Simulation summary

Within r2SCAN+SOC, Cr2Ni5Rh in Immm is found to have an orbital contribution to the Rh magnetic moment with spins oriented along the a axis of 0.049 Bohr magnetons and a rhodium orbital moment m_orb for S ∥ c of 0.053 Bohr magnetons.
Cu3MnSe4 (copper manganese selenide) in I-42m, tetragonal was studied in r2SCAN+SOC, where its manganese orbital moment m_orb for S ∥ c equals 0.021 Bohr magnetons, its selenium orbital moment m_orb for S ∥ c equals 0.009 Bohr magnetons, its orbital contribution to the Mn magnetic moment with spins oriented along the a axis equals 0.021 Bohr magnetons and its orbital contribution to the Se magnetic moment with spins oriented along the a axis equals 0.008 Bohr magnetons.
Within r2SCAN+SOC, intermetallic V4Rh5Pt4 in I4/m, tetragonal is found to have an orbital contribution to the Pt magnetic moment with spins oriented along the a axis of 0.015 Bohr magnetons.
Within r2SCAN+SOC, Ni5Pt6Ge in Immm is found to have a germanium orbital moment m_orb for S ∥ c of -0.006 Bohr magnetons and an orbital contribution to the Ge magnetic moment with spins oriented along the a axis of -0.005 Bohr magnetons.
Within r2SCAN+SOC, intermetallic MnPd2Au in P4/mmm, tetragonal is found to have a manganese orbital moment m_orb for S ∥ c of 0.006 Bohr magnetons, a palladium orbital moment m_orb for S ∥ c of 0.008 Bohr magnetons, an orbital magnetic moment of manganese with spins along [110] of 0.011 Bohr magnetons, an orbital magnetic moment of palladium with spins along [110] of 0.004 Bohr magnetons and an orbital magnetic moment of gold with spins along [110] of 0.016 Bohr magnetons.
LiMnP2O7 in C2, monoclinic was studied in r2SCAN+SOC, where its orbital magnetic moment of manganese with spins along [102] equals -0.004 Bohr magnetons.
V2CoPt in P4/mmm was studied in r2SCAN+SOC, where its cobalt orbital moment m_orb for S ∥ c equals 0.031 Bohr magnetons, its platinum orbital moment m_orb for S ∥ c equals 0.016 Bohr magnetons and its orbital contribution to the Pt magnetic moment with spins oriented along the a axis equals 0.012 Bohr magnetons.
Within r2SCAN+SOC, intermetallic CrNi14Pt in P4/mmm, tetragonal is found to have a chromium orbital moment m_orb for S ∥ c of -0.010 Bohr magnetons and an orbital contribution to the Cr magnetic moment with spins oriented along the a axis of -0.012 Bohr magnetons.
TiV2S6 in C2/m was studied in r2SCAN+SOC, where its mL(V) with the spin axis along [0.41 0 1] equals -0.017 Bohr magnetons.
Within r2SCAN+SOC, MnFe2Rh in I-4m2 is found to have a manganese orbital moment m_orb for S ∥ c of 0.016 Bohr magnetons, a rhodium orbital moment m_orb for S ∥ c of 0.036 Bohr magnetons, an orbital contribution to the Mn magnetic moment with spins oriented along the a axis of 0.019 Bohr magnetons and an orbital contribution to the Rh magnetic moment with spins oriented along the a axis of 0.041 Bohr magnetons.
La2MnAgN (lanthanum manganese silver nitride) in P4/mmm, tetragonal was studied in r2SCAN+SOC, where its manganese orbital moment m_orb for S ∥ c equals -0.007 Bohr magnetons and its orbital contribution to the Mn magnetic moment with spins oriented along the a axis equals 0.004 Bohr magnetons.
intermetallic CoPt2 in P-3m1, trigonal was studied in r2SCAN+SOC, where its platinum orbital moment m_orb for S ∥ c equals 0.029 Bohr magnetons, its orbital contribution to the Co magnetic moment with spins oriented along the a axis equals 0.040 Bohr magnetons and its orbital contribution to the Pt magnetic moment with spins oriented along the a axis equals 0.062 Bohr magnetons.